PBEsol predicts that the (010) surface of MgSc5N6 [C2/m] (4.7 Å film) has a theoretical band gap of 0.0 eV.
HSE06 predicts that orthorhombic BaSr₂TaN₃ [Amm2, #38] has a theoretical band gap of 1.5 eV.
HSE06 predicts that the (100) surface of VPd2 [Immm] (12.1 Å film) has a theoretical band gap of 0.0 eV.
HSE06 gives the (101) surface plane of tetragonal Hg₂SiS₄ [I4̄2m, #121] (15.1 Å slab) a theoretical band gap of 2.5 eV.
WC gives the (110) surface plane of tetragonal Hf₂NbGa [P4/mmm, #123] (12.1 Å slab) a theoretical band gap of 0.0 eV.
DD-RSH-CAM gives monoclinic Cu₃ScIn₂O₆ [C2/m, #12] a theoretical band gap of 3.2 eV.
HSE06 gives the (001) surface of FeRh2Al8 [Immm] (16.0 Å film) (remark: not the ground state) a theoretical band gap of 0.0 eV.
r2SCAN+rVV10 gives hexagonal TiTaAl [P6₃/mmc, #194] a theoretical band gap of 0.0 eV.
PBEsol predicts that the (110) surface of Ti2MoAl [P4/mmm] (9.1 Å film) has a theoretical band gap of 0.0 eV.
PBEsol gives the (110) surface plane of cubic MoCoGa [F4̄3m, #216] (11.8 Å slab) a theoretical band gap of 0.0 eV.
LDA gives a 2D form of monoclinic HfZrS₂Te₂ [Cm, #8] (1L) a theoretical band gap of 0.0 eV.
HSE06 gives the (100) surface plane of tetragonal Ag₂HgGeSe₄ [I4̄2m, #121] (14.7 Å slab) a theoretical band gap of 1.1 eV.
HSEsol gives the (001) surface plane of monoclinic RuInO₄ [P2/c, #13] (10.4 Å slab) (remark: not the ground state) a theoretical band gap of 1.6 eV.
MS-B86bl predicts that the (0001) surface plane of trigonal NbW₂ [P3̄m1, #164] (11.0 Å slab) has a theoretical band gap of 0.0 eV.
HSE06 gives rhombohedral Pb₂Sn₂S₃Se [R3̄m, #166] a theoretical band gap of 0.2 eV.
HSE06 predicts that cubic Mg₃HgTe₄ [P4̄3m, #215] has a theoretical band gap of 2.0 eV.
r2SCAN+rVV10 predicts that the (010) surface plane of monoclinic SrCuMnTe₃ [P2₁/m, #11] (8.3 Å slab) has a theoretical band gap of 0.0 eV.
HISS predicts that the (010) surface of BaScAuSe3 [P21/m] (8.1 Å film) has a theoretical band gap of 2.8 eV.
HISS gives tetragonal Cd₂OSe [I4̄2d, #122] a theoretical band gap of 1.3 eV.
r²SCAN predicts that the (101) surface plane of tetragonal La₅Ag₄Cu [P4/mmm, #123] (3.6 Å slab) has a theoretical band gap of 0.0 eV.
PBEsol predicts that the (112̄0) surface plane of rhombohedral ZnHfN₂ [R3̄m, #166] (9.9 Å slab) has a theoretical band gap of 1.4 eV.
PBEsol+DMFT gives the (101̄0) surface plane of hexagonal ScCo₂ [P6₃/mmc, #194] (8.2 Å slab) a theoretical band gap of 0.0 eV. Experimentally, bulk ScCo2 (MgCu2 type, Fd-3m) has a band gap of 0 eV (a metal, no gap).
HSE06 gives the (010) surface plane of monoclinic ScZr₅N₆ [C2/m, #12] (14.5 Å slab) a theoretical band gap of 0.0 eV.
HSE12s predicts that a 2D form of monoclinic SnMoSe₃Te [Pm, #6] (1L) has a theoretical band gap of 0.0 eV.
HSE12s predicts that a sheet of HfSSe [C2/c] (2 layers) has a theoretical band gap of 1.6 eV.
HSEsol predicts that Mo2S2SeTe [Pm] has a theoretical band gap of 1.2 eV.
HSE06 gives the (112̄0) surface plane of trigonal Ir₂CoAl [P3m1, #156] (6.8 Å slab) a theoretical band gap of 0.0 eV.
HSE06 predicts that monoclinic In₂GaAl₂As₅ [C2, #5] has a theoretical band gap of 1.5 eV.
HISS predicts that a sheet of WSTe [Imm2] (1 layer) has a theoretical band gap of 1.7 eV.
HISS gives the (101) surface plane of tetragonal Y₃Ni₂Zn [P4/mmm, #123] (12.9 Å slab) a theoretical band gap of 0.0 eV.
SG4 predicts that a thin (110)-oriented layer of Co₂GaAl (approximately 8 Å thick) has a theoretical band gap of 0.0 eV.
HSE06 gives the (11-20) surface of Ti2GaN [R3m] (7.4 Å film) a theoretical band gap of 0.0 eV.